clean W(110) surface, C atom (in C3H9Si; bonded to 3 H and Si, and to W of the surface; one of 2 alike) of reacted SiMe3Cl (split into C3H9Si (on W) and Cl (on W)), coverage 0.88 × 10¹⁴ cm⁻²
functional: r2SCAN ΔSCF on r2SCAN+rVV10 geometries
remark: its lab check passed, but had no case like this; other products may be lower
C 1s XPS peak position on a Fermi-referenced binding-energy scale calibrated with one measured line: 283.87 eV

α-cristobalite SiO2(101) with 4.9 F per nm², C atom (bonded to 3 H and Al; one of 2 alike) of intact adsorbed AlMe2Cl, coverage 0.61 per nm²
functional: PBEsol ΔSCF on r2SCAN+rVV10 geometries
remark: its lab check passed, but had no case like this
C 1s BE (vs. E_vac of the adsorbate-free surface, one-point calibration to experiment): 289.16 eV

Si(100)-(2×1) with every dimer capped by one OH and one H, the OH groups aligned on one side of the row, C atom (in a molecule with no bond to the surface; bonded to H and 2 O) of intact adsorbed HCOOH, coverage 0.85 × 10¹⁴ cm⁻²
functional: r2SCAN ΔSCF on r2SCAN+rVV10 geometries
remark: at best metastable, as a reacted form is lower; less sure, as electrons probably drifted into a level that the hole pulls down; a charge-transfer final state, so the main line may lie higher
C 1s BE (vs. E_vac of the adsorbate-free surface, one-point calibration to experiment): 292.78 eV

bare, unpassivated (110) NiAl, C atom (in CO; bonded to O, and to Ni of the surface) of reacted COS (split into CO (on Ni) and S (on Al and Ni)), coverage 1.08 × 10¹⁴ cm⁻²
functional: PBEsol ΔSCF on r2SCAN+rVV10 geometries
remark: its lab check passed, but had no case like this; other products may be lower
C 1s XPS peak position on a Fermi-referenced binding-energy scale calibrated with one measured line: 286.22 eV

clean Ru(0001) surface, C atom (bonded to 3 H and C) of intact adsorbed butanal, coverage 0.99 × 10¹⁴ cm⁻²
functional: PBEsol ΔSCF on r2SCAN+rVV10 geometries
remark: its lab check passed, but had no case like this; the hole is probably overscreened in this small cell; a charge-transfer final state, so the main line may lie higher
C 1s XPS peak position on a Fermi-referenced binding-energy scale calibrated with one measured line: 284.82 eV

bare, unpassivated (100) TiN, C atom (bonded to 2 H, C and Al, and to Ti of the surface) of intact adsorbed AlEt3, coverage 0.86 × 10¹⁴ cm⁻²
functional: PBEsol ΔSCF on r2SCAN+rVV10 geometries
remark: its lab check passed, but had no case like this; the hole is probably overscreened in this small cell
C 1s XPS peak position on a Fermi-referenced binding-energy scale calibrated with one measured line: 284.65 eV

hydroxylated α-Al2O3 (0001) facet with bridge-bonded OH at a surface concentration of 15.3/nm², C atom (in a molecule with no bond to the surface; bonded to 2 O and C) of intact adsorbed acetic acid, coverage 0.73 × 10¹⁴ cm⁻²
functional: PBEsol ΔSCF on r2SCAN+rVV10 geometries
remark: less sure, as electrons probably drifted into a level that the hole pulls down
C 1s BE (vs. E_vac of the adsorbate-free surface, one-point calibration to experiment): 293.48 eV

OH-terminated m-HfO2(-111) (terminal OH: 2.3 nm⁻², bridging OH: 2.3 nm⁻²), C atom (in C2H3O2; bonded to 2 O and C) of reacted acetic acid (split into C2H3O2 (on Hf) and H (on O)), coverage 0.76 × 10¹⁴ cm⁻²
functional: HSE06 ΔSCF on r2SCAN+rVV10 geometries
remark: its lab check passed, but had no case like this; other products may be lower; less sure, as electrons probably drifted into a level that the hole pulls down
C 1s BE (vs. E_vac of the adsorbate-free surface, one-point calibration to experiment): 294.27 eV

clean Mo(110) surface, C atom (in CH3; bonded to 3 H, and to 3 Mo of the surface) of reacted SiMe2(NMe2)2 (split into C5H15N2Si (on Mo) and CH3 (on Mo)), coverage 0.89 × 10¹⁴ cm⁻²
functional: PBEsol ΔSCF on r2SCAN+rVV10 geometries
remark: its lab check passed, but had no case like this; other products may be lower
C 1s XPS peak position on a Fermi-referenced binding-energy scale calibrated with one measured line: 284.39 eV

gaseous (tert-butylimido)tris(dimethylamido)tantalum (Ta(NtBu)(NMe2)3), C atom (bonded to N and 3 C), isolated gas-phase molecule
functional: PBEsol ΔSCF on r2SCAN+rVV10 geometries
remark: its lab check passed, but lacked some of these elements
C 1s BE (vs. E_vac, one-point calibration to experiment): 291.01 eV
C 1s core-level shift with respect to C bound to 4 H atoms in gaseous CH4: 0.17 eV

clean Al(111) surface, C atom (bonded to 2 H, C and Zn; one of 2 alike) of intact adsorbed ZnEt2, coverage 0.91 × 10¹⁴ cm⁻²
functional: RPBE ΔSCF on r2SCAN+rVV10 geometries
remark: its lab check passed, but had no case like this; at best metastable, as a reacted form is lower
C 1s XPS peak position on a Fermi-referenced binding-energy scale calibrated with one measured line: 283.24 eV

gaseous methoxo(methyl)bis(methylcyclopentadienyl)hafnium (Hf(MeCp)2Me(OMe)), C atom (bonded to 3 H and O), isolated gas-phase molecule
functional: HSE06 ΔSCF on r2SCAN+rVV10 geometries
remark: its lab check passed, but lacked some of these elements
C 1s BE (vs. E_vac, one-point calibration to experiment): 291.71 eV
C 1s core-level shift with respect to C bound to 4 H atoms in gaseous CH4: 0.87 eV